First-principles data

* MoPt<sub>2</sub>(001) surface in Immm, no. 71, film 4.2 angstroms in thickness: DFT-PBE work function φ 5.62 eV
* LaAu(110) surface in Pm-3m, no. 221, film 10.5 angstroms in thickness: DFT-PBEsol work function φ 2.92 eV
* MnAu4 in I4/m, (110) surface, 9.1 Å film: DFT-PBEsol work function φ 4.97 eV
* AuZnGa, slab cut parallel to the (10-10) plane, thickness ≈ 12 Å, indices referred to the ordered cell, Hg substituted for the outermost Au: WC work function φ 4.46 eV
* SnSi<sub>2</sub>(100) surface in I4/mmm, no. 139, film 6.7 angstroms in thickness: DFT-PBEsol work function φ 4.15 eV
* Ti<sub>3</sub>S<sub>4</sub>(0001) surface in P6<sub>3</sub>/m, no. 176, film 8.4 angstroms in thickness: DFT-PBEsol work function φ 4.51 eV
* IrPtAu<sub>2</sub>(11-20) surface in P-6m2, no. 187, film 8.3 angstroms in thickness: DFT-PBE work function φ 5.06 eV
* TiTaSiGe(100) surface in Pmn2<sub>1</sub>, no. 31, film 5.2 angstroms in thickness: revPBE work function φ 4.29 eV
* SrSi<sub>2</sub> (strontium disilicide), slab cut parallel to the (001) plane, with a thickness of about 8 Å: DFT (LDA) work function φ 3.81 eV
* rhombohedral nickel subsulphide(0001) surface, film 4.8 angstroms in thickness: DFT (r2SCAN) work function φ 5.40 eV
* In<sub>2</sub>SbI, Se<sub>I</sub> defect in a sheet, x_Se = 11.1%: DFT (r2SCAN) (remark: doubtful) work function φ 4.85 eV
* Au<sub>2</sub>Ag(010) surface in Immm, no. 71, film 10.2 angstroms in thickness: PW91 work function φ 4.69 eV
* PtNiGeSi in P21/m, (010) surface, 5.4 Å film: DFT (r2SCAN) work function φ 4.79 eV
* Co (cobalt metal), slab cut parallel to the (111) plane, approx. thickness 10 Å, Ru instead of the outermost Co: DFT (LDA) work function φ 5.57 eV
* Ti<sub>2</sub>PbBiO<sub>6</sub> in R3, no. 146, isolated sheet, 2-layer-thick film: rVV10 (remark: doubtful) work function φ 2.95 eV
* SnCSi<sub>6</sub>(11-20) surface in R3m, no. 160, film 7.5 angstroms in thickness: DFT-PBE work function φ 4.51 eV
* Bh-ordered CoPt(11-20) surface, film 6.7 angstroms in thickness: DFT-PBEsol work function φ 5.00 eV
* ThSb in Fm-3m, (001) surface, 18.9 Å film: r2SCAN+rVV10 work function φ 3.47 eV
* IrPd<sub>2</sub>NiGe<sub>2</sub>(100) surface in P4/nmm, no. 129, film 3.7 angstroms in thickness: DFT-PBE work function φ 4.88 eV
* hexagonal close-packed metallic lithium(0001) surface, film 15.0 angstroms in thickness: DFT (LDA) work function φ 3.36 eV [measured: Li (bcc, Im-3m): work function 2.9 eV (polycrystal, field emission)]
* TaTiSi2, (010) film, about 10 Å thick (on the ordered crystal's own axes): hybrid DFT (HSE06) (remark: doubtful: this k-mesh is coarse for a metal) work function φ 4.14 eV
* vulcanite copper(II) telluride in Pmmn, no. 59, isolated sheet, 2-layer-thick film: r2SCAN+D4 work function φ 4.68 eV
* BSb (boron antimonide), V<sub>B</sub><sup>×</sup> defect in a sheet, calculated in a cell of 32 atoms: DFT-PBEsol work function φ 4.88 eV
* SrSc2HfGe2 in I4mm, (100) surface, 6.3 Å film: DFT-PBE work function φ 3.29 eV